Calculated properties

formula	case	functional	remark	result
a-HfO2 with an OH site density of 6.7 sites/nm²	reaction O-H* + Ru(EtCp)(dmpd) → O-Ru(EtCp)* + Hdmpd (Ru(EtCp)(dmpd) = (2,4-dimethylpentadienyl)(ethylcyclopentadienyl)ruthenium), 1.19 nm² cell	ωB97M-V//r2SCAN+rVV10	r2SCAN+rVV10 missed its lab check on barriers; one patch of a glass that a learned potential made	activation barrier (from the adsorbed state) 1.51 eV; transition-state energy (relative to the separated reactants) -0.03 eV
clean TiN (100) facet	HfCl4 adsorbed on a full inhibitor layer of acetylacetone (enol) (bound by Hacac → C5H7O2* + ½ H2; 3.4 per nm²), less one molecule per cell,, 1.78 nm² cell	rev-vdW-DF2//r2SCAN+rVV10	not checked against measurements; it binds more strongly between the inhibitors	molecular adsorption energy (negative if bound) -0.32 eV
dissociative electron attachment to gas-phase SiO yielding O⁻ and Si	-	ωB97M-V//ωB97X-D3(BJ)	not checked against measurements	thermochemical threshold energy at 0 K 6.78 eV
reaction Ti(N(CH3)2)2Cl* + AlH3Cl* → TiH(N(CH3)2)2Cl* + AlH2Cl* on Al-terminated Al3Ti(110)	-	rev-vdW-DF2	this method missed its lab check	activation barrier from the separately adsorbed reactants 0.41 eV